When triclinic C12H12Eu2O16 (P-1) is calculated with r²SCAN+rVV10, the elastic stiffness constant C11 is 56.4 GPa, the elastic stiffness constant C12 is 30.0 GPa, the elastic stiffness constant C13 is 37.1 GPa, the elastic stiffness constant C22 is 40.3 GPa, the elastic stiffness constant C23 is 33.6 GPa and the elastic stiffness constant C33 is 105 GPa.